First-principles data

crystal	space group	system	method	remark	result
low-density a-InGaZnO₄ model with ρ = 5.24 g·cm⁻³	-	O atom (neighbours Ga at 1.79 Å (which has 4 O), Ga at 1.87 Å (5 O), Zn at 1.91 Å (4 O)), defect-free quenched configuration #3, spectral broadening 1 eV, measured ZnO peak used as the energy calibration standard	r2SCAN with a full core hole	not checked against measurements; a learned potential made the glass	oxygen K-edge photoabsorption cross section at peak 1 of 3 1.05 Mb; absolute height of the 2nd of 3 peaks in the oxygen K-edge absorption spectrum 1.16 Mb; O K-edge XAS peak height (absolute cross section, 3rd of 3 peaks) 0.43 Mb
diamond cubic Si	Fd-3m	B on Si's site next to interstitial Fe, charge 0, C3v symmetry, local vibrational mode: the highest of 2 found about its light atoms	PBEsol at r2SCAN's lattice	further local modes may be missing	ω_harm (64-site cell, 1 k-point) 634 cm-1
gaseous RuHF3	-	name: trifluorohydridoruthenium	binary-encounter-Bethe (BEB) theory on Hartree-Fock orbitals with an ωB97M-V threshold	not checked against measurements; Hartree-Fock's electronic state may differ from DFT's; a ground state's spin is unsure	⟨σ_ion v⟩ for Maxwellian electrons at kT_e = 2 eV 7.2e-17 m³/s; ⟨σ_ion v⟩ for Maxwellian electrons at kT_e = 3 eV 6.9e-16 m³/s; ⟨σ_ion v⟩ for Maxwellian electrons at kT_e = 5 eV 5.5e-15 m³/s; ⟨σ_ion v⟩ for Maxwellian electrons at kT_e = 10 eV 3.6e-14 m³/s
amorphous SiO2 with 4.1 OH per nm²	-	reaction O-H* + AlMe2(OiPr) → O-AlMe2* + iPrOH (AlMe2(OiPr) = isopropoxodimethylaluminium) at a full inhibitor layer of bis(dimethylamino)dimethylsilane (bound by SiMe2(NMe2)2 + H* → SiC4H12N* + C2H7N; 2.1 per nm²), less one molecule per cell,, 1.45 nm² cell	ωB97M-V//r2SCAN+rVV10	not checked against measurements; one patch of a glass that a learned potential made; the reference layer relaxed to a lower form; the slab has a lower form	E_TS relative to the separated reactants -0.84 eV; surface reaction barrier starting from the adsorbed state 0.75 eV; energy change of reaction from isolated reactants to adsorbed products -1.81 eV; reaction energy between isolated reactants and isolated products -0.38 eV
monoclinic HfO₂	P2₁/c, no. 14	Pb-for-Hf substitution, overall spin moment 0 μB when the defect charge is 0, 1 μB when it is -1	HISS	one charge is never the lowest (negative U); the host also self-traps holes; such values missed their lab check	vertical emission energy for radiative hole capture at charge state -1 2.73 eV; Franck-Condon photoionization energy for hole release from charge 0 5.36 eV
rutile-structured TiO₂ with Ti-site Zr substitution (1 in 8 f.u.)	-	(110) layer biaxially strained by 0%, C2/m space group	PBEsol	not checked against measurements; for one orientation of the dopants	ω_min of the optical phonons at Γ (24-atom cell, nonanalytic term excluded) 36 cm-1; frequency of the hardest optical Γ mode in the 24-atom cell with no LO-TO correction 800 cm-1
clean molybdenum (110) surface	-	reaction MoCl5 → MoCl4* + Cl* at a full inhibitor layer of phenol (bound by phenol → C6H5O* + ½ H2; 2.6 per nm²), surface cell area 1.54 nm², p = 10 Pa	transition-state theory on optB88-vdW//r2SCAN+rVV10	not checked against measurements; each molecule is taken to wait as the bound ion; the adsorbed precursor is ionized, so this holds only at about one per cell; the product can fall back, so it assumes a further step that takes 1 s; with estimated vibrations	lg(r_net / s⁻¹) per site, competing pathways excluded, T = 250 °C -7.8; lg(r_net / s⁻¹) per site, competing pathways excluded, T = 400 °C -9.1; lg(r_net / s⁻¹) per site, competing pathways excluded, T = 550 °C -10.0
clean (110) surface of NiAl	-	surface Ni atom (bonded to 6 Al and 3 Ni, and to C of the adsorbate; 0.1 Å below the adsorbate-free surface's top heavy atom) beside intact adsorbed HCHO, adsorption density 1.08 nm⁻²	r2SCAN on r2SCAN+rVV10 geometries	-	ground-state QTAIM charge of Ni -1.24 e; Ni Bader charge (core-hole state, incl. hole charge) -0.69 e